First-principles data

gas-phase ion-pair formation e⁻ + HfCl2(OMe)2 → HfCl(OMe)2⁺ + Cl⁻ + e⁻ by r2SCAN-D4//ωB97X-D3(BJ) (remark: not checked against measurements) -> thermochemical threshold energy at 0 K 8.28 eV
Mg(NH2)⁺ + I + 2e⁻ channel in electron ionization of gaseous MgI(NH2) by CCSD(T)//ωB97X-D3(BJ) (remark: not checked against measurements) -> thermochemical threshold energy at 0 K 10.57 eV
gas-phase dissociative ionization e⁻ + HfCpF3 → HfF3⁺ + Cp + 2 e⁻ by r2SCAN-D4//ωB97X-D3(BJ) (remark: not checked against measurements) -> thermochemical threshold energy at 0 K 12.24 eV
gas-phase dissociative electron attachment e⁻ + Ti(tBu)Cl3 → TiCl3 + tBu⁻ by B2GP-PLYP-D3(BJ)//ωB97X-D3(BJ) (remark: not checked against measurements) -> thermochemical threshold energy at 0 K 2.33 eV